First-principles data

[r²SCAN+U+rVV10] Cu₁₀Al₁₁SiO₂₃(OH) in Pm, no. 6: net moment = 0.00 μB/atom
[r2SCAN] HfMo₆S₈ in R3̄, no. 148: energy of formation = -0.90 eV/atom
[r2SCAN] La₂Ru₃Os in R3̄m, no. 166: density = 11.21 g/cm³, energy above competing phases = 38 meV/atom, cohesive energy = 5.94 eV/atom, states at Fermi level = 0.72 per eV per atom
[r²SCAN+rVV10] Sr₂N in R3̄m, no. 166: energy of formation = -0.72 eV/atom
[r²SCANh] Ag11Hg6InGe6S24 in P1: calculated band gap with spin-orbit coupling = 1.40 eV, density = 5.50 g/cm³, energy above competing phases = 30 meV/atom
[r2SCAN] MnFe₂Ge₃ in Cmmm, no. 65: energy of formation = -0.04 eV/atom
[r²SCAN, harmonic] Li3Ti3Ta5Ir8Si8 in Amm2: lowest optical phonon at Γ (negative if imaginary) by r2SCAN = 83 cm⁻¹, highest phonon at Γ without the LO shift by r2SCAN = 483 cm⁻¹, lowest phonon among the waves that double the cell (negative if imaginary) by r2SCAN = 45 cm⁻¹, most imaginary phonon (negative, or 0 if there is none) by r2SCAN = 0 cm⁻¹, top of the phonon spectrum by r2SCAN = 489 cm⁻¹, mean phonon frequency by r2SCAN = 243 cm⁻¹
[r2SCAN] Rb2Hg3C22 in P2/m: energy of formation = -0.03 eV/atom
[r2SCAN] Na₂Th₂Ir₅Si₅ in P4/nmm, no. 129, (0 0 1) slab: work function = 2.89 eV
[r2SCAN] Li5Ba6Cu5MgGe4Si2S24 in P1: calculated band gap = 2.01 eV
[HSE06] Bi₂MoO₆ in P2₁, no. 4: calculated least direct gap = 3.37 eV
[r2SCAN] NaAl₃ in P6₃/mmc, no. 194, (112̄4) slab: surface energy = 0.65 J/m2
[r2SCAN] BaCa₆O(PO₄)₄ in R3̄m, no. 166: density = 3.54 g/cm³, energy above competing phases = -22 meV/atom, cohesive energy = 5.88 eV/atom
[r2SCAN] Cd16Zn16OTe31 in Cmm2, (111) surface: surface energy = 0.26 J/m2
[r2SCAN] Fe₅Co₉NiSi₅ in P2₁, no. 4 (remark: the magnetic order is undecided): net moment = 1.44 μB/atom
[r2SCAN] NaZn13-type BaCu₁₃, face: (1 0 0): mean surface energy of the equilibrium shape = 1.32 J/m², flatness of the equilibrium shape = 1, elongation of the equilibrium shape = 1, sphericity of the equilibrium shape = 0.98, formation energy of a 5 nm particle = 0.129 eV per atom, share of the equilibrium shape on {100} = 17 %